Calculated properties

## monoclinic Pb2WTiO6 in C2/m, no. 12
DFT (r2SCAN) results
average distance from the Pb site to its 12 nearest neighbors: 2.811 Å